Computed values

Task: estimate the r2SCAN+rVV10 result for Mo on Sb's site in stibnite Sb2S3 (Pnma) (on the 4c site with 5 S neighbours at a mean 2.70 Å).
Answer: distance from the Mo atom to its nearest neighbour, S (charge +3) 2.29 Å, displacement of the Mo atom from the lattice site (charge +3) 0.24 Å, distance from the Mo atom to its nearest neighbour, S (charge +2) 2.31 Å, displacement of the Mo atom from the lattice site (charge +2) 0.25 Å, distance from the Mo atom to its nearest neighbour, S (charge +1) 2.42 Å and displacement of the Mo atom from the lattice site (charge +1) 0.32 Å